hydroxylated (110) face of rutile SnO2 with 4.7 terminal OH and 4.7 bridging OH per nm², reaction O-Sn(NMe2)3* → O-SnH(NMe2)2* + MeN=CH2 (β-hydride elimination; following O-H* + Sn(NMe2)4 → O-Sn(NMe2)3* + HNMe2; the grafted Sn is bonded to one O and one OH of the surface), cell cross-section 1.29 nm² parallel to the surface
functional: rev-vdW-DF2//r2SCAN+rVV10
remark: not checked against measurements; a lower path may exist; other bonds change too; sensitive to the slab's thickness
energy barrier measured from the start of the path: 1.77 eV
reverse reaction barrier relative to the adsorbed product state: 1.00 eV